Simulation summary

According to r2SCAN, Sc3MgC in No. 194 has an unsigned quadrupole coupling constant (QCC) of Mg of 1.07 MHz, a position of the highest-frequency peak in the magnesium NQR spectrum of 0.322 MHz, a zz component of the C electric-field-gradient tensor in its principal axis system of -0.72 ×10²¹ V/m² and a η of the EFG at C of 0.00.
According to r2SCAN, SrHfRh2 in No. 123 has an unsigned quadrupole coupling constant (QCC) of Hf of 246 MHz, a position of the highest-frequency peak in the hafnium NQR spectrum of 52.7 MHz, a zz component of the Rh electric-field-gradient tensor in its principal axis system of 0.52 ×10²¹ V/m² and a η of the EFG at Rh of 0.00.
According to r2SCAN, Ti4MoSe4 in No. 87 has an unsigned quadrupole coupling constant (QCC) of Mo of 6.28 MHz, a position of the highest-frequency peak in the molybdenum NQR spectrum of 1.88 MHz, a zz component of the Se electric-field-gradient tensor in its principal axis system of 8.40 ×10²¹ V/m² and a η of the EFG at Se of 0.25.
At the r2SCAN level, Au8Zn2Ge in No. 8 shows an unsigned quadrupole coupling constant (QCC) of Ge of 12.3 MHz and a position of the highest-frequency peak in the germanium NQR spectrum of 2.03 MHz.
According to r2SCAN, SrAu3Be in No. 129 has an unsigned quadrupole coupling constant (QCC) of Be of 0.375 MHz and a position of the highest-frequency peak in the beryllium NQR spectrum of 0.187 MHz.
At the r2SCAN level, Ga2AlCrS6 in No. 15 shows an unsigned quadrupole coupling constant (QCC) of Al of 4.75 MHz, a position of the highest-frequency peak in the aluminum NQR spectrum of 1.43 MHz, a zz component of the Cr electric-field-gradient tensor in its principal axis system of 0.93 ×10²¹ V/m², a η of the EFG at Cr of 0.07, an unsigned quadrupole coupling constant (QCC) of Cr of 3.38 MHz and a position of the highest-frequency peak in the chromium NQR spectrum of 1.69 MHz.
According to r2SCAN, Ir2NbGa in P4/mmm has an unsigned quadrupole coupling constant (QCC) of Ga of 7.95 MHz and a position of the highest-frequency peak in the gallium NQR spectrum of 3.97 MHz.
According to r2SCAN+rVV10, K3Bi3NpS8 in R-3m has an unsigned quadrupole coupling constant (QCC) of Bi of 58.1 MHz and a position of the highest-frequency peak in the bismuth NQR spectrum of 8.89 MHz.
At the r2SCAN+U level, SrCaCuF6 in No. 15 shows an unsigned quadrupole coupling constant (QCC) of Ca of 2.44 MHz, a position of the highest-frequency peak in the calcium NQR spectrum of 0.517 MHz, a zz component of the Cu electric-field-gradient tensor in its principal axis system of 29.8 ×10²¹ V/m², a η of the EFG at Cu of 0.04, an unsigned quadrupole coupling constant (QCC) of Cu of 159 MHz and a position of the highest-frequency peak in the copper NQR spectrum of 79.4 MHz.
According to r2SCAN+U, Na2ZnFe(PO4)2 in No. 14 has an unsigned quadrupole coupling constant (QCC) of Zn of 25.0 MHz, a position of the highest-frequency peak in the zinc NQR spectrum of 6.71 MHz, a zz component of the Fe electric-field-gradient tensor in its principal axis system of 11.9 ×10²¹ V/m², a η of the EFG at Fe of 0.47, a zz component of the P electric-field-gradient tensor in its principal axis system of -0.89 ×10²¹ V/m² and a η of the EFG at P of 0.16.
At the r2SCAN+U level, CuMg6CoO8 in No. 123 shows an unsigned quadrupole coupling constant (QCC) of Co of 106 MHz and a position of the highest-frequency peak in the cobalt NQR spectrum of 22.7 MHz.
According to r2SCAN, Rb2(AsF6)Br in No. 12 has an unsigned quadrupole coupling constant (QCC) of As of 14.0 MHz, a position of the highest-frequency peak in the arsenic NQR spectrum of 7.00 MHz, a zz component of the Br electric-field-gradient tensor in its principal axis system of -5.04 ×10²¹ V/m², a η of the EFG at Br of 0.12, an unsigned quadrupole coupling constant (QCC) of Br of 37.6 MHz and a position of the highest-frequency peak in the bromine NQR spectrum of 18.9 MHz.